Simulation summary

* GeSb2SeTe3 (Pm): HSE06@PBE calculated smallest direct gap 0.594 eV